First-principles data

[r2SCAN meta-GGA] SrPtH4 in Immm: lattice constant a = 4.240 Å, lattice constant b = 4.934 Å, lattice constant c = 7.074 Å
[r2SCAN meta-GGA] HfRu3C in Pm-3m, Zr substituting for Hf, 1 in 8: lattice constant a = 4.061 Å, mean distance from the doped site to its 12 nearest neighbours = 2.878 Å, change in volume per atom = 0.113 %
[HSE06 hybrid DFT] ordered ZnSe0.4Te0.6 in Imm2: lattice constant a = 4.225 Å, lattice constant b = 21.14 Å, lattice constant c = 5.947 Å, density = 5.423 g/cm³, mean distance to the nearest neighbour = 2.542 Å, shortest distance between two atoms = 2.480 Å
[r2SCAN meta-GGA] FeLa2LiO6 in R-3, Pd-on-Li substitution, 1 of 4 replaced (remark: not the ground state): lattice constant a = 5.532 Å, lattice constant c = 13.22 Å, mean distance from the doped site to its 6 nearest neighbours = 1.987 Å, change in volume per atom = 4.207 %